TaCoNi2 (Amm2) ((001) biaxial strain, ε_∥ = +3%, ε_⊥ = 0) was studied in CHGNet 0.3.0 (machine-learned potential), where its strain-induced change in total energy equals 23.02 meV/atom and its mean in-plane stress σ_∥ (positive = tensile) equals 9.287 GPa.

HgZnSeTe (Pmn21) (under uniaxial strain of +0.5% in the [100] direction) was studied in r2SCAN meta-GGA, where its strain-induced change in total energy equals 0.093 meV/atom and its uniaxial normal stress (compression negative) equals 0.233 GPa.

Within SevenNet-l3i5 (machine-learned potential), Cd3Hg3TeS3Se2 (Cm) is found to have a Voigt–Reuss–Hill shear modulus of 13.58 GPa, a modulus of elasticity (Hill average) of 37.09 GPa, an isotropic Poisson ratio (VRH) of 0.365, a longitudinal wave velocity of the polycrystalline aggregate of 3.205 km/s, a speed of sound (shear waves, polycrystal) of 1.477 km/s and an elastic-constant Debye temperature T_D of 160.6 K.

C8H8O2Te2 (P-1) (at 1.5 gigapascals) was studied in HSE06+D3(BJ) (remark: doubtful), where its calculated electronic band gap equals 0.32 eV.

PdNiSn4 (P4/mmm) (under uniaxial strain of +2.25% in the [001] direction) was studied in DFT (PBEsol), where its average DOS within approximately ±0.2 eV of the Fermi level equals 0.411 states/eV per atom, its strain-induced change in total energy equals 3.080 meV/atom and its uniaxial normal stress (compression negative) equals 2.165 GPa.

Cu2CdGeSeS3 (Cm) (Cm atomic arrangement with 50% mixed pairs) was studied in AK13, where its calculated electronic band gap equals 0.76 eV.

U3As4 (I-43d) was studied in r2SCAN meta-GGA, where its average DOS within approximately ±0.4 eV of the Fermi level equals 0.970 states/eV per atom, its spin polarization P close to the Fermi level equals 84.56 % and its highest spin moment of any atom equals 2.127 μB. Experiment gives it an ordered moment of 1.82 μB (Th3P4 type, for U, net moment along [111]).

Within DFT (PBEsol), Hf4Fe2IrRh (P4/mmm) is found to have a net magnetic moment μ of 0.22 μ_B/atom.